Calculated properties

TaW5Mo (space group Fmm2), -3% biaxial strain in the (001) plane
functional: HSE
calculated band gap: 0.00 eV

monoclinic ordered Hf0.25Zr0.75N (space group C2/m), +1.5% strain applied along the [100] axis
functional: DFT-LDA
calculated band gap: 0.00 eV

tetragonal ZrCu6Al intermetallic (space group P4/mmm)
functional: r²SCAN+SOC
calculated band gap: 0.00 eV

triclinic tetrathiafulvalene (C6H4S4), at 1.5 GPa
functional: HSE12
calculated band gap: 2.77 eV

trigonal La6Co2Pt intermetallic (space group P-31m)
functional: DFT-LDA
calculated band gap: 0.00 eV

Ta8Co (space group I4/mmm), -2% biaxial strain in the (001) plane
functional: HSE
calculated band gap: 0.00 eV

tetragonal Cu5CoAl4 intermetallic (space group P4/mmm)
functional: PBEsol+DMFT
calculated band gap: 0.00 eV

SnGeSeTe (space group Pm), -1.5% biaxial strain in the (001) plane
functional: HSE
calculated band gap: 0.54 eV

NaLiTa2O6 (space group R3), R3 order with 50% unlike pairs
functional: evGW0@r²SCAN
calculated band gap: 4.64 eV

rhombohedral C3H12GaN (space group R3m)
functional: DFT-LDA
calculated band gap: 5.30 eV

rhombohedral Ge7SSe5Te (space group R3m)
functional: HSE
calculated band gap: 0.63 eV

CoRh2Te2Se2 (space group Imma)
functional: EV93
calculated band gap: 0.00 eV

orthorhombic zirconium tantalum nitride ZrTaN2 (space group Pmma)
functional: TM
calculated band gap: 0.00 eV

C24H15AsF6O8S8 (space group P-1)
functional: HISS+SOC
calculated band gap: 0.23 eV

monoclinic rubidium silver thallium fluoride Rb2AgTlF6 (space group C2/m), +1% strain applied along the [100] axis
functional: r²SCAN
calculated band gap: 0.96 eV

CdAg3 (space group Pm-3m)
functional: HSE
calculated band gap: 0.00 eV

tetragonal palladium iron chloride PdFeCl4 (space group I-4), ↑↑ spin arrangement
functional: rMS-RPBEl
remark: doubtful: the gap is so narrow that the bands may be crossed or inverted
calculated band gap: 0.14 eV

La2AgHg (space group Fm-3m)
functional: WC
calculated band gap: 0.00 eV

MoTiSSe3 (space group Pm), on the lattice of HfTiSSe3
functional: vdW-DF2
calculated band gap: 0.00 eV

cubic lithium zirconium rhodium silicide LiZrRhSi (space group F-43m)
functional: HSE
calculated band gap: 2.22 eV

triclinic C6H14N4O4Te2 (space group P-1)
functional: HSE06+D3(BJ)
calculated band gap: 2.62 eV

cubic lutetium zirconium sulfide Lu2Zr2S7 (space group Fd-3m), cell parameters taken from La2Zr2S7
functional: GGA-PBEsol
calculated band gap: 0.46 eV

monoclinic PdGeS2Se (space group C2/m), -0.75% isotropic strain within the (010) plane
functional: HSE
calculated band gap: 2.01 eV

cubic ordered Sr0.25Ca0.75Po (space group Pm-3m), +1.5% isotropic strain within the (110) plane
functional: HSE
calculated band gap: 2.12 eV